Calculated properties

At the rVV10 level, monoclinic YTeH [C2/m] shows a lowest q = 0 optical phonon frequency ν$_{opt}$ (minus sign if imaginary) of 33.30 cm^-1.
According to PBEsol, cubic VFeF$_{6}$ [Fm$\bar{3}$m] (same cell size and shape as FeNbF$_{6}$) (remark: doubtful: the cells may be in different spin or electronic states, so their differences needn't come from the stated change) has an electronic density of states near the Fermi level (within about 0.2 eV) of 1.812 states/eV per atom and an electron spin polarization in an energy window around E$_{F}$ of 13.62 %.
According to PET-OMAD-S (machine-learned potential), L12 ScIr3 [Pm-3m] has a lowest q = 0 optical phonon frequency ν$_{opt}$ (minus sign if imaginary) of 124.0 cm^-1.
According to PET-MAD-S 1.6+D3(BJ) (machine-learned potential), triclinic AlGaCdSTeSe$_{2}$ [P1] has an incompressibility of 38 GPa.
At the PBEsol level, AlP [P42/mnm] (-1.5% uniaxial strain along [001]) shows an energy difference ΔE with respect to the unstrained lattice of 1.900 meV per atom and a uniaxial stress (+ tensile, − compressive) of -1.869 GPa.
At the BEEF-vdW level, tetragonal Ni$_{3}$PtFeMn [P4mm] shows an electronic density of states near the Fermi level (within about 0.4 eV) of 1.138 states/eV per atom, an electron spin polarization in an energy window around E$_{F}$ of -29.46 % and a highest spin magnetic moment among all atomic sites of 3.374 Bohr magnetons.
At the PBEsol level, monoclinic Sn$_{2}$Au [C2/m] shows a density of 10.36 g/cm³, a ⟨d$_{NN}$⟩ of 2.852 angstrom, a length of lattice vector a of 5.508 angstrom, a b lattice parameter of 10.73 angstrom, a lattice constant c of 5.217 angstrom and an angle β between the conventional lattice vectors a and c of 115.5 degrees. In experiments on Sn2Au (Pbca), the density is 10.168 g/cm³ (296.9 K, specific gravity of alloy at this composition).
At the SevenNet-0 (machine-learned potential) level, Mg₈Ir₂MnCu [P422, #89] (remark: not the ground state) shows a volume of 18.4 Å³ per atom.